Computed values

| Crystal | Space group | Theory | ΔE_f [eV/atom] |
|---|---|---|---|
| Hf4C3Si | P6_3/mmc, #194 | PET-MAD-S 1.6 (machine-learned potential) | -1.02 |